Calculated properties

We ran r2SCAN meta-GGA on ScHfCoCu (F-43m) and found that its average atomic basin volume of scandium from Bader analysis is 10.7 Å3, its average atomic basin volume of hafnium from Bader analysis is 15.5 Å3, its average atomic basin volume of cobalt from Bader analysis is 20.0 Å3 and its average atomic basin volume of copper from Bader analysis is 18.7 Å3.

We ran r2SCAN meta-GGA on Y3Au2Si4 (C2/m) and found that its average atomic basin volume of yttrium from Bader analysis is 15.5 Å3, its average atomic basin volume of gold from Bader analysis is 27.4 Å3 and its average atomic basin volume of silicon from Bader analysis is 20.0 Å3.